Computed values

Crystal	Space group	Case	Theory	Remark	Result
monoclinic TcSrO3	C2/m, No. 12	(001)-oriented surface, 12.3 Å film	MACE-MPA-0 (machine-learned potential)	-	surface energy 0.90 J m-2
tetragonal GaZn3Ca	I4mm, No. 107	(100)-oriented surface, 8.3 Å film	MACE-MPA-0 (machine-learned potential)	-	surface energy 0.83 J m-2
trigonal Cd3Mg3S4Te2	P3m1, No. 156	tellurium-site arsenic (AsTe) (next to 3 Cd and 1 Mg), 1 in 8	HSE	-	computed E_gap (HOMO-LUMO) 0.000 eV
trirutile-type Ta2NiO6	-	nickel-site cobalt (CoNi), 1 in 4	r2SCAN+rVV10	-	total magnetization of the cell 9 μB; largest single-site spin moment (m_max) 2.633 μB
orthorhombic Al3Au2RhZrHf2	Amm2, No. 38	neutral hafnium-on-aluminum antisite (HfAl) (site 2 of 2), 36-atom cell	r2SCAN+SOC	-	electronic DOS in a window of about ±0.4 eV centered on the Fermi energy 0.447 states/eV per atom
orthorhombic Ga6PAs4Sb	Pmm2, No. 25	arsenic-site silicon (SiAs) (site 3 of 4), 1 in 8	MACE-MPA-0+D3(BJ) (machine-learned potential)	-	substitutional energy 1.08 eV
tetragonal CdBeSe2	P-4m2, No. 115	neutral selenium vacancy (VSe), 32-atom cell	DD-RSH-CAM	-	computed maximum bandgap in the neighbourhood of the Fermi energy 2.791 eV; computed E_gap (HOMO-LUMO) 2.791 eV
In2Te5(II)	C2/c	sheet, 1 layer	vdW-DF-cx	-	directionally averaged hole effective mass (harmonic mean) 0.813 m_0
trigonal BiCoRbCl6	P312, No. 149	(11-20)-oriented surface, 10.0 Å film	PBEsol+DMFT	-	maximum dynamically screened moment of a d shell in the paramagnetic state 2.941 μB; largest unscreened (instantaneous) d-shell local moment 2.953 μB
cubic PtTl2Cl6	Fm-3m, No. 225	(111)-oriented surface, 11.2 Å film	HSE12s	-	ionization potential (IP) 7.79 eV
cubic RbH	Pm-3m, No. 221	rubidium-site barium (BaRb), 1 in 16	GGA-PBEsol	doubtful: the moment doesn't fit the electron count, so bands are partly filled on this k-mesh	total magnetization of the cell 0.778 μB; largest single-site spin moment (m_max) 0.035 μB
tetragonal Zn4MgCa2Ge3	P-4m2, No. 115	magnesium-site indium (InMg), 1 in 4	HISS	-	electronic DOS in a window of about ±0.4 eV centered on the Fermi energy 0.157 states/eV per atom